## ionizing collision of an electron with a free CuCl(OH$_2$) molecule producing Cu(OH$_2$) + Cl⁺ + 2e
PBE0-D3(BJ)//ωB97X-D3(BJ) results
remark: not checked against measurements
thermodynamic threshold (T = 0 K): 17.57 eV

## Ti on the Si site at the Σ11 (113)[1$\bar{1}$0] symmetric tilt grain boundary of fluorite-structured CoSi$_2$, 1.07 at/nm² of solute
PBEsol results
remark: not checked against measurements
E$_{seg}$ at the most stable site vs. the same site type in bulk CoSi$_2$ (negative if bound): -0.52 eV

## molybdenum (Mo) in No. 229, (322) facet, off-cut from (211), not reconstructed
PBEsol results
remark: not checked against measurements
work function φ: 4.06 eV
observed: Mo (Im-3m): work function = 4.6 eV (approximate value)

## InGaZnO$_4$ in a low-density amorphous state at 4.75 g/cm³, Zn atom (bonded to 3 O; to 4 O without the defect; 3.12 Å from the defect) at an O vacancy holding one H (charge +1; as H on metal; the missing O was bonded to 1 In and 3 Zn; nearest metals Zn at 1.9 Å, In at 1.9 Å, Zn at 2.0 Å, Zn at 3.1 Å and Zn at 3.2 Å)
HSE06 on r2SCAN geometries results
remark: such values missed their lab check; a learned potential made the glass
⁶⁷Zn quadrupolar coupling constant C_Q: 47.6 MHz